{"compound": "BaAg2GeS4", "space_group": "I222", "system": "(001) surface, 15.9 Å film", "method": "PBEsol", "γ_surf [J/m2]": 0.33}
{"compound": "MgVO3 (magnesium vanadium oxide)", "space_group": "Cmcm, no. 63", "system": "Ga_V center, 1/6 substitution", "method": "r²SCAN+rVV10", "substitutional energy [eV]": 3.06}
{"compound": "Ti3Ni2 intermetallic", "space_group": "P4/mmm, no. 123", "system": "(110) surface, 8.4 Å slab", "method": "PBEsol", "electron work function [eV]": 3.94}
{"compound": "RbBeCl3", "space_group": "Cmc21", "system": "neutral F interstitial, 30-atom cell, from the pure elements", "method": "PBEsol", "E_f [eV]": -1.17}
{"compound": "Sc5Ag4Zn", "space_group": "P4/mmm", "system": "(110) surface, 4.8 Å film", "method": "r²SCAN", "electron work function [eV]": 3.67}
{"compound": "Sr6RhSb2 (strontium rhodium antimonide)", "space_group": "P-62m, no. 189", "system": "(10-10) surface, 22.5 Å slab", "method": "HSE06", "remark": "doubtful: it includes the strain energy of another functional's geometry", "γ_surf [J/m2]": 0.37}
{"compound": "In4GaP4As", "space_group": "Imm2", "method": "HSEsol", "theoretical bandgap energy [eV]": 1.15}
{"compound": "Cu2HgSnSSe3", "space_group": "Cm", "system": "Cl substituting for Se (site 1 of 2), 1 in 12", "method": "PBEsol", "substitutional energy [eV]": 0.10}
{"compound": "InGa4N5 (indium gallium nitride)", "space_group": "P1, no. 1", "method": "PBEsol", "remark": "doubtful: it relaxed to a cell whose proportions differ from the given one's by over 8%", "average volume per atom [A^3/atom]": 12.1}
{"compound": "ZrMoO4 (zirconium molybdenum oxide)", "space_group": "I41/amd, no. 141", "system": "(110) surface, 5.3 Å slab", "method": "PBEsol", "total magnetic moment per atom [μ_B/atom]": 0.33}
{"compound": "OsRuP4 (osmium ruthenium phosphide)", "space_group": "P2/m, no. 10", "system": "(110) surface, 7.5 Å slab", "method": "HSEsol+SOC", "remark": "doubtful", "electron work function [eV]": 5.00}
{"compound": "PbBrI", "space_group": "P-62m, no. 189", "method": "LDA", "remark": "doubtful: it includes the strain energy of another functional's geometry", "enthalpy of formation [eV/atom]": -1.06}
{"compound": "PtAu3In2 intermetallic", "space_group": "C2/m, no. 12", "method": "LDA", "remark": "doubtful: it includes the strain energy of another functional's geometry", "enthalpy of formation [eV/atom]": -0.15}
{"compound": "Zr4NbPd3 intermetallic", "space_group": "P4/mmm, no. 123", "system": "(110) surface, 7.2 Å slab", "method": "r²SCAN", "mean NN distance [Å]": 2.803, "vertical distance between the film's topmost and bottommost nuclei [Å]": 4.870, "shortest interatomic distance d_min [Å]": 2.713}
{"compound": "BaPdAg2 intermetallic", "space_group": "R-3m, no. 166", "method": "PET-MAD-S 1.6 (machine-learned potential)", "enthalpy of formation [eV/atom]": -0.30}
{"compound": "BaZnGa intermetallic", "space_group": "Pnma, no. 62", "system": "Ga_Zn^0 center, simulation box of 24 atoms", "method": "r²SCAN", "density of states within about 0.4 eV of the Fermi energy [states/eV per atom]": 0.595}
{"compound": "MoCo2 intermetallic", "space_group": "Cmcm, no. 63", "system": "(001) surface, 8.2 Å slab", "method": "SevenNet-l3i5 (machine-learned potential)", "γ_surf [J/m2]": 2.73}
{"compound": "HfCoAl intermetallic", "space_group": "P-62m, no. 189", "system": "(10-10) surface, 5.9 Å slab", "method": "PBEsol", "γ_surf [J/m2]": 2.43}
{"compound": "Sn2Cd2PbSeTe4", "space_group": "Cmmm, no. 65", "method": "PET-OMAD-S (machine-learned potential)", "remark": "doubtful: the cell and its end members may not have kept one structure", "mixing energy relative to Sn2Pb3SeTe4 and Sn2Cd3SeTe4 in the I4/mmm structure [meV/atom]": 15.40}
{"compound": "W2CrS4Se2", "space_group": "P3m1, no. 156", "system": "V_S^0 center (site 3 of 4), 36-atom cell, chemical potentials of the pure elements", "method": "rVV10", "remark": "doubtful", "E_f [eV]": 3.21}
{"compound": "Ti2NbCo2Al3 intermetallic", "space_group": "Pmm2, no. 25", "system": "N_i^0 center, 32-atom cell, chemical potentials of the pure elements", "method": "PBEsol", "E_f [eV]": -2.33}
{"compound": "SrPdNiGa5 intermetallic", "space_group": "Imm2, no. 44", "system": "(010) surface, 17.8 Å slab", "method": "vdW-DF3-opt1", "remark": "doubtful: it includes the strain energy of another functional's geometry", "γ_surf [J/m2]": 1.18}
{"compound": "ScGeSbSe4", "space_group": "R3m, no. 160", "system": "V_Se^0 center (next to 3 Ge), 28-atom cell, chemical potentials of the pure elements", "method": "LDA", "remark": "doubtful: it includes the strain energy of another functional's geometry", "E_f [eV]": 2.69}
{"compound": "BaSrMgAs2 (barium strontium magnesium arsenide)", "space_group": "Cmc21, no. 36", "system": "(110) surface, 13.1 Å slab", "method": "r²SCAN+SOC", "remark": "doubtful: it includes the strain energy of another functional's geometry", "γ_surf [J/m2]": 0.91}